Calculated properties

Calculations on a complex of a Zn-site vacancy and a Si dopant on a Zn site in ZnO (zinc oxide) (charge +1, spin 1/2, about C1 symmetry, nucleus: Zn with 4 O at 1.94 to 2.00 Å, 2.0 Å from the atom with the most spin, the higher in isotropic coupling's size of 2 such) with HSE06 hybrid DFT (remark: the isotropic part lacks core polarization) yield a ⁶⁷Zn isotropic hyperfine interaction A$_{iso}$ of -19.2 MHz and a b(⁶⁷Zn) (hyperfine convention A∥ = a + 2b) of -1.83 MHz.